{"formula": "C15H13ClN2O2", "sg": "P-1, no. 2", "xc": "r²SCAN+rVV10", "conduction-band density-of-states effective mass [m_0]": 8.0, "conduction band effective density of states N_c at 300 K [per cm³]": 5.7e+20, "spacing of the two lowest CBs [eV]": 0.02, "valence-band hole effective mass [m_0]": 5.3, "hole density-of-states effective mass [m_0]": 7.1, "effective valence band density of states (300 K) [per cm³]": 4.8e+20}
{"formula": "YRbSe4", "sg": "P4/nbm, no. 125", "xc": "r²SCAN+rVV10", "conduction-band density-of-states effective mass [m_0]": 2.2, "conduction band effective density of states N_c at 300 K [per cm³]": 8e+19, "spacing of the two lowest CBs [eV]": 0.26, "valence-band hole effective mass [m_0]": 0.46, "hole density-of-states effective mass [m_0]": 1.1, "effective valence band density of states (300 K) [per cm³]": 2.8e+19}